At the r2SCAN meta-GGA level, O substituted for the threefold-coordinated As of a dangling bond backed by three Ga, near the HfO₂/GaAs(110) interface (1.1 Å into the GaAs from interface 2, the lower (110) face of GaAs against HfO2) (remark: one site in one model; a metastable level in HSE06; includes a wider rearrangement of the stack; the carrier is trapped on other atoms nearby; the same calculation in HSE06 missed its lab check) shows a thermodynamic charge-state transition energy (0/-1) from the valence band top of GaAs of 0.67 eV.
At the TASK level, interstitial O near the interface of Al2O3 on Ga-terminated GaAs(001) (0.5 Å into the GaAs from interface 2, the lower cation-terminated (001) face of GaAs against Al2O3, bonded to 1 As + 1 Ga at charge 0, bonded to 1 Al + 2 Ga at charge -2) (remark: one site in one model; a metastable level in HSE06; its depth differs with its charge; the same calculation in HSE06 missed its lab check) shows a thermodynamic charge-state transition energy (-1/-2) from the valence band top of GaAs of 0.17 eV.